First-principles data

We ran DFT-r2SCAN on an In atom (neighbours O at 2.10, 2.12, 2.16, 2.18 and 2.26 Å; nearest metal Zn at 2.88 Å; 2.52 Å from the defect) at an O vacancy (charge +1; the missing O was bonded to 3 In; nearest metals In at 2.1 Å, In at 2.3 Å, In at 2.5 Å, Ga at 3.2 Å and Zn at 3.6 Å) in low-density amorphous InGaZnO₄ (4.75 g/cm³) (remark: not checked against measurements; a learned potential made the glass; it may ionize in a larger cell; this method's Ga and In couplings were 30 to 70% too small in two measured radicals; the isotropic part lacks core polarization; this form is never the stable one in HSE06) and found that its isotropic hyperfine constant A_iso of ¹¹⁵In is 728 MHz, its principal value of A(¹¹⁵In) with the smallest magnitude is 720 MHz, its ¹¹⁵In hyperfine coupling tensor principal component (intermediate in magnitude) is 722 MHz and its principal value of A(¹¹⁵In) with the largest magnitude is 741 MHz.